First-principles data

With HSE06 on r2SCAN geometries, we obtain for an O atom (bonded to 3 In and 1 Zn at 1.95 to 2.46 Å) in low-density a-InGaZnO4 model with ρ = 5.53 g·cm⁻³ (defect-free, melt-quenched sample 1) (remark: such values missed their lab check; a learned potential made the glass) a ¹⁷O quadrupole coupling constant (C_Q) of 2.71 MHz.